First-principles data

DFT (r2SCAN) gives orthorhombic Sc₅Rh₄Si₆ [Immm, orthorhombic] an elastic stiffness C44 of 81.0 GPa, an elastic stiffness C55 of 74.2 GPa and an elastic stiffness C66 of 78.0 GPa.